Within HSE06, Zn$_4$MgSe$_3$Te$_2$ (R3m, No. 160) (under biaxial strain of +2% in the (0001) plane, other dimensions fixed) is found to have a lowest zone-center optical phonon frequency (negative if imaginary) of 30.40 cm⁻¹.
Within PBEsol, the Ir-Co compound IrCo$_7$ (Fm$\bar{3}$m, No. 225) (in the IrRh$_7$ lattice) is found to have a lowest zone-center optical phonon frequency (negative if imaginary) of -63.66 cm⁻¹.
Within PET-OMAD-S (machine-learned potential), KSnH (potassium tin hydride) (Ama2, No. 40) ((001) plane strained biaxially by -3%) is found to have a lowest zone-center optical phonon frequency (negative if imaginary) of 45.81 cm⁻¹.
Measurements on RbBe2F5 (phase not stated) find a refractive index of 1.332 (mean index). RbBe$_2$F$_5$ (rubidium beryllium fluoride) (C2, No. 5) was studied in PBEsol, where its lowest zone-center optical phonon frequency (negative if imaginary) equals 47.19 cm⁻¹, its mean electronic dielectric constant ε$_∞$ equals 1.883 and its directionally averaged long-wavelength refractive index equals 1.372.